Calculated properties

When Sc4CNO2 in I4/mmm is calculated with r2SCAN meta-GGA, the density of states within about 0.2 eV of the Fermi level is 0.182 states/eV per atom. When SrCuAsF in P4/nmm (shear strain of +3.38% between the [100] and [001] directions) is calculated with vdW-DF2, the density of states within about 0.2 eV of the Fermi level is 0.487 states/eV per atom, the energy relative to the unstrained cell is 2.106 meV/atom and the shear stress is 0.983 GPa. When NbAu2 in P6/mmm (pressure: 12 GPa) is calculated with MS0, the density of states within about 0.2 eV of the Fermi level is 0.267 states/eV per atom and the mean Fermi velocity is 7.463 10⁵ m/s. We ran r2SCAN+SOC on Mo2GeSi3 in P4mm and found that its density of states within about 0.2 eV of the Fermi level is 0.074 states/eV per atom. We ran r2SCAN meta-GGA on MnNbAl in P63/mmc (remark: doubtful) and found that its density of states within about 0.2 eV of the Fermi level is 0.549 states/eV per atom. We ran r2SCAN+SOC on HfTiMoZn in P4mm and found that its density of states within about 0.2 eV of the Fermi level is 0.870 states/eV per atom and its mean Fermi velocity is 3.433 10⁵ m/s. We ran HSE06 hybrid DFT on Pt3In in Cmmm and found that its density of states within about 0.2 eV of the Fermi level is 0.349 states/eV per atom and its mean Fermi velocity is 6.107 10⁵ m/s. We ran r2SCAN+rVV10 on Cr5S4 in I4/m (remark: not the ground state) and found that its density of states within about 0.2 eV of the Fermi level is 0.540 states/eV per atom, its spin polarisation near the Fermi level is 56.36 % and its largest spin moment on one atom is 3.675 μB. We ran DFT (PBEsol) on NiAs-type TiAs in P63/mmc (shear strain of +3% between the [11-20] and [1-100] directions) and found that its density of states within about 0.2 eV of the Fermi level is 0.791 states/eV per atom, its mean Fermi velocity is 3.012 10⁵ m/s, its Drude plasma energy (mean over directions) is 3.411 eV, its resistivity times mean free path, ρλ (mean over directions) is 13.25 10⁻¹⁶ Ω m², its energy relative to the unstrained cell is 2.560 meV/atom and its shear stress is 1.616 GPa. We ran r2SCAN+rVV10 on L12 Pt3Pb and found that its density of states within about 0.2 eV of the Fermi level is 0.284 states/eV per atom and its mean Fermi velocity is 3.063 10⁵ m/s. We ran TPSS on rocksalt ZrN in Fm-3m (ε = +3% along [111], all other strain components zero) and found that its density of states within about 0.2 eV of the Fermi level is 0.340 states/eV per atom and its mean Fermi velocity is 9.734 10⁵ m/s. We ran HSE06 hybrid DFT on SrLaIr in Cmcm (on the lattice of SrLaCo) and found that its density of states within about 0.2 eV of the Fermi level is 0.562 states/eV per atom. We ran OFR2 on TiN in P-6m2 and found that its density of states within about 0.2 eV of the Fermi level is 0.526 states/eV per atom, its mean Fermi velocity is 2.891 10⁵ m/s, its spin polarisation near the Fermi level is 43.15 % and its largest spin moment on one atom is 0.525 μB. We ran r2SCAN+D3(BJ) on Sc4RhIn in P4/mmm and found that its density of states within about 0.2 eV of the Fermi level is 0.469 states/eV per atom, its spin polarisation near the Fermi level is 4.86 % and its largest spin moment on one atom is 0.566 μB. We ran r2SCAN meta-GGA on V3Mo in Fm-3m and found that its density of states within about 0.2 eV of the Fermi level is 1.404 states/eV per atom and its mean Fermi velocity is 4.238 10⁵ m/s. We ran r2SCAN+rVV10 on V6Sn2O in P-3m1 (using the Ti6Sn2O cell parameters) and found that its density of states within about 0.2 eV of the Fermi level is 0.745 states/eV per atom. When Hf3NbN4 in P-6m2 is calculated with LDA (VWN), the density of states within about 0.2 eV of the Fermi level is 0.358 states/eV per atom. We ran WC on CGe2Si5 in P3m1 (shear strain of +2.25% between the [11-20] and [1-100] directions) and found that its density of states within about 0.2 eV of the Fermi level is 0.088 states/eV per atom. When CuHf3N4 in Pm-3m is calculated with DFT-LDA, the density of states within about 0.2 eV of the Fermi level is 0.290 states/eV per atom. When Hf4RuCo in I422 is calculated with optB88-vdW, the density of states within about 0.2 eV of the Fermi level is 0.940 states/eV per atom. When Ti2PtCuAl2 in P-6m2 is calculated with HSEsol+SOC, the density of states within about 0.2 eV of the Fermi level is 0.560 states/eV per atom. We ran DFT (PBEsol) on MoAlO4 in Cmmm and found that its density of states within about 0.2 eV of the Fermi level is 0.234 states/eV per atom, its shear modulus (Hill average) is 139.1 GPa, its Young's modulus (Hill average) is 350.8 GPa, its Poisson's ratio (Hill average) is 0.261, its longitudinal speed of sound in a polycrystal is 9.041 km/s and its transverse speed of sound in a polycrystal is 5.143 km/s. When TiRhSn in P63/mmc (on the lattice of TiRhGe) is calculated with HSE06 hybrid DFT, the density of states within about 0.2 eV of the Fermi level is 0.388 states/eV per atom. We ran vdW-DF3-opt1 on V5Au in Cmmm and found that its density of states within about 0.2 eV of the Fermi level is 0.936 states/eV per atom. We ran HSE06 hybrid DFT on TiW in P21/m and found that its density of states within about 0.2 eV of the Fermi level is 0.811 states/eV per atom and its mean Fermi velocity is 4.022 10⁵ m/s. We ran DFT (PBEsol) on In3Al2NAs4 in R3m and found that its density of states within about 0.2 eV of the Fermi level is 0.107 states/eV per atom, its shear modulus (Hill average) is 28.58 GPa, its Young's modulus (Hill average) is 75.30 GPa, its elastic constant C11 is 108.0 GPa, its elastic constant C12 is 49.96 GPa and its elastic constant C13 is 42.68 GPa. We ran DFT (PBEsol) on Nb8Hf in I4/mmm and found that its density of states within about 0.2 eV of the Fermi level is 1.469 states/eV per atom. When Nb3Rh in Pm-3n ((001) in-plane biaxial strain of +0.75%) is calculated with WC, the density of states within about 0.2 eV of the Fermi level is 0.791 states/eV per atom. When LaAu5 in P6/mmm is calculated with DFT (PBEsol), the density of states within about 0.2 eV of the Fermi level is 0.534 states/eV per atom, the shear modulus (Hill average) is 32.93 GPa, the Young's modulus (Hill average) is 91.21 GPa, the elastic constant C11 is 187.6 GPa, the elastic constant C12 is 104.3 GPa and the elastic constant C13 is 102.0 GPa. We ran mBEEF on PbGe3Si in Imm2 (+1.5% uniaxial strain along [010]) and found that its density of states within about 0.2 eV of the Fermi level is 0.062 states/eV per atom. We ran HISS on FeSi in Pm-3m and found that its density of states within about 0.2 eV of the Fermi level is 0.042 states/eV per atom. When La3Mg2Ga in P-3m1 is calculated with DFT-LDA, the density of states within about 0.2 eV of the Fermi level is 0.929 states/eV per atom.